Simulation summary

At the r²SCAN level, the BaScCuSe$_{3}$(010) surface [P2$_{1}$/m] (6.0 Å film) shows an electron affinity of 3.37 eV.